Simulation summary

r²SCAN+rVV10 gives K2NiTiSe4 in C2/c a 3p-projected electron count per K site in the occupied bands of 6.0, a DOS-weighted average of E − E_VBM over occupied K 3p states of -13.57 eV, a 3d-projected electron count per Ni site in the occupied bands of 8.5, a DOS-weighted average of E − E_VBM over occupied Ni 3d states of -2.36 eV, a 3d-projected electron count per Ti site in the occupied bands of 2.8 and a DOS-weighted average of E − E_VBM over occupied Ti 3d states of -1.81 eV. r²SCAN+rVV10 predicts that C6H4Cl4GaNSTe in P-1 has a 2p-projected electron count per N site in the occupied bands of 3.7, a DOS-weighted average of E − E_VBM over occupied N 2p states of -4.26 eV, a 1s-projected electron count per H site in the occupied bands of 0.7, a DOS-weighted average of E − E_VBM over occupied H 1s states of -5.64 eV, a 4s-projected electron count per Ga site in the occupied bands of 0.9 and a DOS-weighted average of E − E_VBM over occupied Ga 4s states of -8.65 eV.